Simulation summary

| crystal | space group | system | functional | result |
|---|---|---|---|---|
| BaAsF | C2/m | (010) surface, 8.9 Å film | HSE | calculated smallest direct gap 0.759 eV |
| Mg2Cu3P | P63/mmc | - | r²SCAN | lattice constant a 4.979 Å; lattice constant c 7.734 Å; density 5.405 g/cm³; mean distance to the nearest neighbour 2.550 Å; shortest distance between two atoms 2.423 Å |